DFT results

the elementary step Si2H6* → SiH3SiH2* + H* on Cl-covered Mo(110) with 8.9 preadsorbed Cl atoms per nm² (supercell area of 1.12 nm²) was studied in optB88-vdW//rev-vdW-DF2 (remark: the same calculation in rev-vdW-DF2 missed its lab check on clean surfaces' barriers; an adsorbed state may be short-lived; the layer rearranges into a higher form than its reference, and a lower one may exist; the barrier may be far too high, as the top wasn't joined to the reactant; getting through the layer probably has a higher barrier; no saddle, as the path falls straight to the products), where its maximum energy along the proposed reaction path, relative to the adsorbed reactant equals 0.85 eV.